DFT results

At the VASP (PBEsol, Makov-Payne) level, three-coordinate oxygen vacancy neighboring tin in the polar HfO₂ polymorph at a relative chemical potential Δμ(O) of −2 eV shows a trap depth of the first electron of 2.67 eV, an optical trap energy of the first electron of 3.86 eV and an effective correlation energy U_eff of -0.279 eV.
According to r²SCAN, tetragonal Ge2 La2 Th1 (space group No. 127) has a volume of 28.7 Å^3/atom.
At the HSE (32% exact exchange) defect energies with charge neutrality level, AlGaN of 89.5% aluminum composition grown at 1300 °C and Δμ(N) = −1.1 eV with 10^17.6 silicon atoms per cm³ shows a common logarithm of the number of conduction electrons per cubic centimetre of 17.08, a log10 of the concentration of fixed negative charges in cm⁻³ of 17.12 and a donor supersaturation of -0.0743 eV.
According to r²SCAN+D4, the (001) surface of LiCuTe (space group P4/nmm) has an IP of 3.78 eV.
According to r²SCAN+U, cubic F6 Ni1 Rb2 (space group No. 225) has a calculated E_gap of 3.01 eV.
According to r²SCAN+rVV10, orthorhombic Ba1 Te4 Y2 (space group No. 62) has a volumetric mass density of 5.54 g/cm³, a formation energy with respect to competing phases of -42 meV per atom and an E_coh of 4.84 eV per atom.
At the GGA-PBE level, perovskite-type LuRh₃B(111) surface shows a specific surface energy of 2.13 J/m2.
According to r²SCAN, hexagonal Au2 Nb1(112̄2) surface (space group No. 191) has a specific surface energy of 1.73 J/m2.
At the HSE level, PbThF6 (space group P-6m2) shows a calculated minimum direct band gap of 5.81 eV.
According to our DFT code (r²SCAN), 700 °C-grown GaSb + 43% GaAs alloy (anion share 0.65, Be dopant at 10^19.18 atoms/cm³) has a log10 hole carrier concentration (cm-3) of 19.18, a base-10 logarithm of the compensating charge per cubic centimeter of 13.1, a log₁₀ solid solubility (cm⁻³) of 20.52 and a chemical-potential supersaturation of -0.637 eV.
At the HSE (33% exact exchange) level, c-GaN with 10^16.7 cm⁻³ of Mg incorporated during growth at 1050 °C and anion share 1 shows an acceptor binding energy of 0.351 eV.
According to r²SCAN, rhombohedral Cd5 N3 Ti4(0001) surface (space group No. 160) has a specific surface energy of 0.36 J/m2.
According to r²SCAN+rVV10, rhombohedral H8 Se5 Y6 (space group No. 160) has a net magnetization of 0.00 Bohr magnetons per atom.
According to GGA-PBEsol, cubic Ca4 N12 P6 Te1 (space group No. 217) has a volumetric mass density of 3.16 g/cm³.
According to r²SCAN+rVV10, a (221)-oriented surface of cuprite (Cu₂O) has a specific surface energy of 1.05 J/m2.
At the r²SCAN level, trigonal C2 Nb3 S2 (space group No. 164) shows a volume of 14.8 Å^3/atom.